Ag2MgS4Si (No. 121) / HSE06 hybrid DFT / minimum anti-site pair energy 0.28 eV
Ag3BiTe4 (No. 12) / r2SCAN+rVV10 / minimum anti-site pair energy 0.33 eV
Hg2MgTe3 (No. 9) / r2SCAN+rVV10 / minimum anti-site pair energy -0.03 eV
LaMgSb2 (P4/nmm) / r2SCAN meta-GGA (remark: another defect is cheaper) / minimum anti-site pair energy 1.41 eV
Th7Co3 (P63mc) / r2SCAN meta-GGA (remark: another defect is cheaper) / minimum anti-site pair energy 3.33 eV
Si3Te4 (No. 166) / r2SCAN+rVV10 / minimum anti-site pair energy 0.82 eV
BiSb2Te3 (No. 164), elements: metals / r2SCAN meta-GGA / minimum anti-site pair energy -0.34 eV
orthorhombic PtSi (Pnma) / r2SCAN meta-GGA / minimum anti-site pair energy 2.31 eV
Ag2BeSnTe4 (No. 82), elements: metals / r2SCAN+rVV10 / minimum anti-site pair energy 0.72 eV
AgSr (No. 194) / r2SCAN+rVV10 (remark: another defect is cheaper) / minimum anti-site pair energy 2.08 eV
MnTi3 (No. 225), elements: metals / r2SCAN meta-GGA / minimum anti-site pair energy 0.54 eV
HfSbTe (Immm) / r2SCAN meta-GGA / minimum anti-site pair energy 0.74 eV
Cu4ZrTe4 (P-43m), elements: metals / r2SCAN meta-GGA (remark: another defect is cheaper) / minimum anti-site pair energy 2.05 eV
CsHgTe (Immm) / r2SCAN meta-GGA / minimum anti-site pair energy 1.30 eV
AgBaHoS3 (No. 12) / HSE06 hybrid DFT / minimum anti-site pair energy 1.16 eV
AcCsHgTe3 (No. 63) / r2SCAN+rVV10 / minimum anti-site pair energy 2.13 eV